{"formula": "LaIr4Ge6", "sg": "I-42m", "xc": "RPBE", "difference in adsorption energies ΔΔE_ads(OH − OOH) at the RPBE level [eV]": -3.218}